Simulation summary

[transition-state theory on optB88-vdW//r2SCAN+rVV10] methylated amorphous SiO2 with 2.8 Si-CH3/nm² and 1.4 OH/nm² (model of SiOCH), (2,4-dimethylpentadienyl)(ethylcyclopentadienyl)ruthenium adsorbed on a full inhibitor layer of butylphosphonic acid (bound by BuPO3H2 + OH* → PC4H10O3* + H2O; 0.7 per nm²), 1.45 nm² supercell, gas pressure 10 Pa (remark: not checked against measurements; one patch of a glass that a learned potential made; the slab may have a lower form; with estimated vibrations): log10 of the equilibrium fractional coverage by the intact molecule, ignoring reactions (250 °C) = -5.0
[RPBE//r2SCAN+rVV10] Si(111):Cl, reaction GeH4(g) + Cl* → H* + GeH3Cl(g) (exchange with a surface group; the two bonds swap partners) at a surface Si atom, 1.15 nm² slab cell (remark: not checked against measurements): adsorption energy before reaction (negative if bound) = 0.07 eV, reaction energy (from the separated reactants to the separated products) = -0.07 eV, reaction energy (from the separated reactants to the adsorbed products, before desorption) = 0.03 eV, desorption energy of the gaseous product = -0.10 eV
[HSE06 + Boltzmann transport with a constant mean free path] Li2AgSn [F-43m], r2SCAN structure (remark: not checked against measurements): transverse orbital magnetoresistance Δρ/ρ (averaged over three axes, with field times mean free path at 100 T nm) = 0.63 %, transverse orbital magnetoresistance Δρ/ρ (averaged over three axes, with field times mean free path at 1000 T nm) = 22 %, longitudinal orbital magnetoresistance Δρ/ρ (averaged over three axes, with field times mean free path at 100 T nm) = 0.56 %, longitudinal orbital magnetoresistance Δρ/ρ (averaged over three axes, with field times mean free path at 1000 T nm) = 17 %
[scalar-relativistic MP2] pair of neutral Na and Hf atoms in vacuum, b = 0 trajectory on the lowest electronic state found, as a function of relative translational energy (remark: not checked against measurements; lacks spin-orbit coupling, which matters here): distance of closest approach (at 3 eV) = 2.008 Å, distance of closest approach (at 10 eV) = 1.584 Å, distance of closest approach (at 30 eV) = 1.285 Å, distance of closest approach (at 100 eV) = 0.977 Å
[hybrid DFT (HSE06)] InGaZnO4 [P2/m], point defect Mn_Ga, Ga and Zn ordered in rows, charge +2, spin 1, about Cs symmetry, nucleus: Ga with 5 O at 1.85 to 2.09 Å, 3.35 Å from the atom with the most spin, mean of 2 alike (remark: the isotropic part lacks core polarization): principal ⁶⁹Ga hyperfine value (smallest in size) = 12.4 MHz, principal ⁶⁹Ga hyperfine value (middle in size) = 12.8 MHz, principal ⁶⁹Ga hyperfine value (largest in size) = 14.3 MHz
[r2SCAN+rVV10 on rescaled PBEsol geometries] MoSi2, [1-11] step on the (110) surface, C11b structure, unreconstructed, one layer high, from the vicinal (3 2 -1) surface with terraces 9.8 Å wide, third lowest-energy edge termination in PBEsol at midway chemical potentials, whose least coordinated atom is Mo with 5 neighbours, with 1 fewer Si atom per period than the crystal and its terraces would have (remark: this method missed its lab check): step formation energy per period (chemical potentials midway between the pure elements' limits) = 1559 meV, step formation energy per length (chemical potentials midway between the pure elements' limits) = 345.4 meV/Å, step formation energy per period (Mo-rich, at pure Mo's chemical potential) = 1192 meV, step formation energy per period (Si-rich, at pure Si's chemical potential) = 1927 meV
[RPBE] S solute at the Σ3 (111)[1-10] STGB in fcc Rh, 1 solute atom per 0.75 nm² (remark: only its sign in r2SCAN was checked against measurements): Rice-Wang change in the work of separation per solute atom (negative if embrittling) (solute left where the cleavage finds it) = -2.06 eV
[DFT (r2SCAN)] ZrB2 [P6/mmm], AlB2 prototype, fully relaxed shear in the (11-22)[-1-123] slip system: strain energy (at 42% shear strain) = 794.8 meV/atom